The complex formed by a substitutional silicon impurity at the hafnium site and a substitutional titanium impurity at the hafnium site (Si_Hf–Ti_Hf) in o-hafnia (Pca21) (charge -3, spin 3/2, about C1 symmetry, nucleus: O with 1 Si at 1.70 Å and 2 Hf at 2.09 to 2.23 Å, 3.18 Å from the atom with the most spin) was studied in r²SCAN on HSE06 geometries (remark: a state with opposed spins is lower; the ground state is unsure; the electron may be partly the host's own; in a test radical the isotropic part was over 25% off the all-electron value), where its ¹⁷O isotropic hyperfine coupling constant equals -15.4 MHz and its anisotropic ¹⁷O hyperfine coupling constant b (A∥ = a + 2b) equals -2.07 MHz. Within r2SCAN, a substitutional sulfur impurity at the oxygen site (S_O) in alpha-quartz germania (P3121) (spin state with total moment 0 μB for defect charge +2 and 1 μB for defect charge +1, metastable form of the defect at charge +2) (remark: the same atoms are lower as another defect; the carrier changes its orbital on the way; one vibration describes it poorly; from an extrapolated curve; such barriers missed their lab check, and real ones can be far lower) is found to have a Marcus barrier height for hole trapping at the defect with charge +1 of 0.51 eV. An O atom (bonded to 2 In, 1 Ga and 1 Zn; 3.23 Å from the defect) at an O vacancy with one H 3.2 Å away (charge -1; as H on metal; the missing O was bonded to 1 In, 1 Ga and 2 Zn; the metals nearest to the vacant site are Ga at 1.5 Å, In at 1.9 Å, Zn at 2.2 Å, In at 3.0 Å and In at 3.6 Å) in amorphous InGaZnO_x (In/Ga/Zn molar ratio 2/1/2) was studied in r2SCAN (remark: such values missed their lab check; a learned potential made the glass; metals trap two of the electrons, and in HSE06 such forms are almost never as stable as charge +1), where its ¹⁷O QCC (C_Q) equals 3.17 MHz and its EFG asymmetry parameter η equals 0.77. the transition state of the gas-phase reaction Ru(C2H5)Cp(CO)2 + Si(OH)(NH2)3 → Ru(OSi(NH2)3)Cp(CO)2 + C2H6 (singlet path; second reactant: a molecular model of a silanol on nitride; surface modeled: silicon nitride) was studied in ωB97X-D3(BJ) (remark: another of the model's groups binds in the highest saddle, which may lie too low), where its Mayer bond order of the incipient H···C bond equals 0.41. Within HSE06 at r²SCAN's lattice, the complex formed by a substitutional tellurium impurity at the arsenic site and interstitial hydrogen (Te_As–H_i) in gallium arsenide (charge state 0, C_3v symmetry) is found to have a length of the H–Ga bond at the defect center in a supercell of 64 lattice sites with single-k-point sampling of 1.619 angstrom. Within a mean-field microkinetic model on rev-vdW-DF2 (worse than guessing on published processes), thermal ALD of Cu on Cu(111) from [Cu(iPr-amd)]2, then O3, then H2 (doses: 10 Pa for 2 s then 100 Pa for 10 s then 100 Pa for 10 s, with 5 s purges, iPr-amd: N,N'-diisopropylacetamidinate) (remark: this model missed its lab check; the precursor already loosens a ligand as it lands; the model has no sink for the precursor's carbon, so any that stays limits growth; saturation is unsure, as dense layers rebuild the surface; unlimited, CVD-like growth from an endless supply of gas, with solid C favoured) is found to have a net GPC (Cu, 400 °C) of 21000 atoms/nm². Within DD-PBE0 on HSE06 geometries, a magnesium-vacancy complex (Mg_C–V_C) in diamond (carbon) (charge -1, spin 3/2, about C2h symmetry, nucleus: C with 4 C at 1.50 to 1.55 Å, 1.5 Å from the atom with the most spin, mean of 4 alike) (remark: the ground state is unsure) is found to have an isotropic ¹³C hyperfine coupling constant of -4.02 MHz, a ¹³C anisotropic hyperfine parameter b (A∥ = a + 2b) of 0.62 MHz and a Voronoi atomic spin population ρ of 0.005 electrons. Within r2SCAN, an O atom (bonded to 2 In and 1 Ga; 3.32 Å from the defect) at an O vacancy (charge 0; the missing O was bonded to 2 In and 1 Ga; nearest metals In at 1.7 Å, In at 1.9 Å, Ga at 2.0 Å, In at 3.6 Å and In at 3.8 Å) in amorphous ternary oxide containing indium and gallium in a mole ratio of 2 to 1 (remark: such values missed their lab check; a learned potential made the glass) is found to have a ¹⁷O QCC (C_Q) of 4.94 MHz and an EFG asymmetry parameter η of 0.71. a shorted FeCAP made of (001)-oriented Pca21 ZrO2 and Re(0001) electrodes (8 cation layers, hexagonal close-packed Re strained into lattice match with the film, sharp-interface monodomain model, P relative to Fm-3m fluorite) was studied in PBEsol on r²SCAN+rVV10 geometries (remark: the same calculation in HSE06 missed its lab check; the electrode is strained by up to 6.0%), where its E_C − E_F at the interface that the polarisation points away from equals 1.18 eV, its electron Schottky barrier height with polarization pointing toward the interface equals 2.01 eV, its hole barrier Φ_h at the interface with negative bound polarization charge equals 2.69 eV and its E_F − E_V at the interface that the polarisation points towards equals 1.86 eV. The reaction Ni* + F* + H2(g) → NiH* + HF(g) at a top Ni atom (originally bonded to 5 F) on NiF2(110) surface (lateral cell area of 1.20 nm²) was studied in r²SCAN+rVV10 (remark: not checked against measurements), where its reaction energy of the ligand's uptake equals 1.13 eV. Within r²SCAN+rVV10, Si at the Ru(0001)/bilayer graphene coincidence interface (one solute atom per 0.82 nm², matched at 13:16 surface cells, rotated by 13.9°, graphene strained by -1% and -1%) (remark: not checked against measurements; an idealized interface, with no sites tried inside the graphene) is found to have a free-surface segregation energy from a substitutional site in bulk Ru (negative if bound) (solute on the graphene fracture surface) of 4.72 eV. The reaction PH3(g) → PH2* + H* (dissociative adsorption; PH2 goes to the Al atom and H to the N atom) at two bonded surface atoms (bare Al and bare N) on pristine (11-20) facet of AlN (periodic cell with a 1.07 nm² cross section) was studied in r²SCAN+rVV10, where its TS bond length of the new P-Al bond equals 2.40 angstrom, its TS bond length of the new H-N bond equals 1.49 angstrom, its saddle-point distance R(P···H) of the bond broken in the reaction equals 1.66 angstrom and its saddle-point imaginary-mode frequency (lower bound) equals 1256 cm⁻¹. An O atom (bonded to 4 Zn; 3.22 Å from the defect) at interstitial H (charge -1; as a hydroxyl; nearest metals Zn at 2.4 Å, Ga at 2.4 Å, Zn at 2.5 Å, Zn at 2.6 Å and Ga at 2.6 Å) in amorphous InGaZnO_x (In/Ga/Zn molar ratio 1/3/6) was studied in LAK on r²SCAN geometries (remark: such values missed their lab check; a learned potential made the glass; metals trap two of the electrons, and in HSE06 such forms are almost never as stable as charge +1; includes a lasting rearrangement of the glass; the sign means little, as η is near 1), where its ¹⁷O QCC (C_Q) equals -2.39 MHz. Within HSE06, the complex formed by a substitutional zirconium impurity at the silicon site and interstitial fluorine (Zr_Si–F_i) in alpha-quartz silica (P3221) (lowest-energy configuration for each charge state) (remark: the supercell may bias an open shell's anisotropy; not checked against measurements) is found to have a formation energy relative to the unstrained crystal at -1.5% hydrostatic volume strain, defect charge 0 of 87 meV, a formation energy relative to the unstrained crystal at +1.5% hydrostatic volume strain, defect charge 0 of -76 meV, a strain-induced shift in formation energy under -2% in-plane biaxial strain on (001), charge state q = 0 of 198 meV, a strain-induced shift in formation energy under +2% in-plane biaxial strain on (001), charge state q = 0 of -138 meV, a formation energy at -1% strain under [100] uniaxial stress relative to the unstrained crystal, charge state 0, energetically most favourable orientation of 12 meV and a formation energy at +1% strain under [100] uniaxial stress relative to the unstrained crystal, charge state 0, energetically most favourable orientation of -69 meV. Within LAK on r²SCAN geometries, an O atom (bonded to 4 Zn; 3.14 Å from the defect) at an O vacancy (charge +2; the missing O was bonded to 2 In and 2 Zn; nearest metals In at 2.2 Å, Zn at 2.5 Å, Zn at 2.5 Å, Zn at 2.9 Å and Zn at 3.2 Å) in amorphous In-Ga-Zn oxide (In:Ga:Zn = 5:1:6) (remark: such values missed their lab check; a learned potential made the glass; includes a lasting rearrangement of the glass) is found to have a ¹⁷O QCC (C_Q) of 1.98 MHz. Within PBEsol on HSE06 geometries, the complex formed by a substitutional gallium impurity at the zirconium site and a substitutional germanium impurity at the zirconium site (Ga_Zr–Ge_Zr) in monoclinic zirconium dioxide (P21/c) (charge 0, spin 1/2, about C1 symmetry, nucleus: Zr with 7 O at 2.09 to 2.25 Å, 3.36 Å from the atom with the most spin) (remark: a lower, rearranged state exists) is found to have a quadrupolar coupling constant of ⁹¹Zr of -23.7 MHz and a Voronoi atomic spin population ρ of -0.003 electrons.